Computed values

* Se [C2/m], at 4.5 GPa: PBE mean Fermi velocity 5.686 10⁵ m/s
* MoVTe4 [P-6m2]: LDA density of states within about 0.2 eV of the Fermi level 0.423 states/eV per atom, spin polarisation near the Fermi level -14.70 %, largest spin moment on one atom 0.681 μB
* TaMoGeSi3 [No. 38]: BLYP density of states within about 0.2 eV of the Fermi level 0.295 states/eV per atom
* HfNbP2 [No. 187], +1.5% uniaxial strain along [1-100], other dimensions held: PBEsol density of states within about 0.2 eV of the Fermi level 0.431 states/eV per atom, energy relative to the unstrained cell 2.741 meV/atom, uniaxial stress, positive in tension 3.651 GPa
* tantalum pentoxide (Ta2O5) [No. 25]: PBEsol lattice constant a 3.834 Å, lattice constant b 7.310 Å, lattice constant c 6.188 Å, density 8.461 g/cm³, mean distance to the nearest neighbour 1.934 Å, shortest distance from Ta to its first shell of neighbours 1.920 Å; vs expt.: Ta2O5 (phase not stated): density 7.93 g/cm³ (298 K)
* NaLiFe2F6 [No. 38], +1% uniaxial strain along [100]: SevenNet-l3i5 (machine-learned potential) (remark: doubtful: it relaxed to a cell whose proportions differ from the given one's by over 8%) volume 12.0 Å³/atom
* Li2AgAl3O6 [C2/m], -2.4% biaxial strain in the (001) plane: MACE-MPA-0 (machine-learned potential) volume 9.3 Å³/atom
* YInAlN3 [No. 156]: WC computed band gap 1.53 eV